formula; space group; functional; speed of sound (shear waves, polycrystal) [km s⁻¹]; Debye temperature from elastic constants [K]
Cu4Hf2Se5S; Pm; PET-MAD-S 1.6 (machine-learned potential); 1.804; 216.6
Co₁₆MoFe; C2/m, monoclinic; PET-OMat-S (machine-learned potential); 3.153; 469.0
ordered Fe₃Al₀.₂₅Ga₀.₇₅; Imm2, orthorhombic; PET-OMat-S (machine-learned potential); 2.622; 379.3
SnCSi₈; Cm, monoclinic; PET-MAD-S 1.6 (machine-learned potential); 4.292; 531.9
Zn₂Li₄SiGeS₈; C2, monoclinic; SevenNet-l3i5 (machine-learned potential); 2.702; 330.1
AlNi₂Si₂Ge; P2₁, monoclinic; SevenNet-l3i5 (machine-learned potential); 2.796; 391.4
Ni₂Pt₃PdFe₃; Cm, monoclinic; SevenNet-0 (machine-learned potential); 1.764; 251.2
FeScGe; I4/mmm, tetragonal; PBEsol; 3.261; 431.5
Zr3Ti2NbSn2Pb; Amm2; PET-OMat-S (machine-learned potential); 2.321; 278.8
Sn₂IrMn₂Sc₃Ge; Pm, monoclinic; PET-OMat-S (machine-learned potential); 2.471; 307.8
Ga₃AlIn₄N₂As₆; Cm, monoclinic; PET-OMat-S (machine-learned potential); 2.553; 298.9
Al₂AgCuS₃Te; P1, triclinic; PET-MAD-S 1.6 (machine-learned potential); 2.412; 288.2
SnGe₂SiSeS₇; P1, triclinic; r2SCAN; 2.113; 236.9
Y2TaNbSe8; C2; MACE-MPA-0 (machine-learned potential); 1.317; 151.3
Cu₂Sr₄O₄BrClI₂; Amm2, orthorhombic; SevenNet-0 (machine-learned potential); 1.767; 205.0
Ni2Fe2CoPd2; Pm; EAM (force field); 2.331; 337.1
Mn8Co4Si3Ge; P-43m; PET-OMat-S (machine-learned potential); 3.763; 555.2
Cd₃PbSe₂Te₂; Amm2, orthorhombic; PBEsol; 1.438; 152.3
NiCoRu₂Sr₄Si₄; I4̄2m, tetragonal; r2SCAN; 2.596; 294.9
CsRb3Sn4Bi4; Cm; PET-OMat-S+D3(BJ) (machine-learned potential); 1.302; 125.5
Ga₂MgSeSTe₂; P1, triclinic; PBEsol; 1.923; 211.5
CrGaInScO₆; R3, rhombohedral; PBEsol; 3.764; 566.9
NiCu₃RhTa; R3m, rhombohedral; MACE-MPA-0 (machine-learned potential); 2.730; 389.8
PbHgMgSiP₄; I4̄, tetragonal; PBEsol; 2.353; 273.9
MgZn2HgSeTe3; Pm; MACE-MPA-0 (machine-learned potential); 1.750; 185.8
Na₃KCs₂I₆; Cm, monoclinic; MACE-MPA-0 (machine-learned potential); 1.228; 115.6
Al₈AuAgNi₂Sr₄; Cm, monoclinic; MACE-MPA-0 (machine-learned potential); 2.641; 310.5
BaTeSe2; C2/c; r2SCAN; 1.319; 134.7
Lu₃Li₃Se₅S; Cm, monoclinic; PET-MAD-S 1.6 (machine-learned potential); 2.247; 265.9
Al2B4AsP3Sb2; Cm; HSE06; 4.423; 565.4
DyBiV2O8; I-4m2; SevenNet-0 (machine-learned potential); 2.505; 345.9
InAl₅Zr₁₂N₆; P6̄2m, hexagonal; PET-OMat-S (machine-learned potential); 3.662; 472.6